| Crystal | Space group | Case | Functional | Lowest optical phonon at the zone centre (negative if imaginary) [cm⁻¹] |
|---|---|---|---|---|
| CaGeN | P4/nmm | +1% uniaxial strain along [001] | r²SCAN | 127.9 |